Calculated properties

r²SCAN+D3(BJ) gives Zr$_2$HfS$_2$Se$_4$ (P3m1, trigonal) (-0.75% (0001) biaxial strain) a lowest optical phonon at the zone centre (negative if imaginary) of 20.13 cm⁻¹.